crystal & symmetry & functional & enthalpy of mixing ΔH$_{mix}$ from the F$\bar{4}$3m end members ZrAgIn and TiAgIn [meV per atom] \\
\hline
tetragonal intermetallic ZrTiAg$_2$In$_2$ & P$\bar{4}$m2 & RPA@r²SCAN & 11.21 \\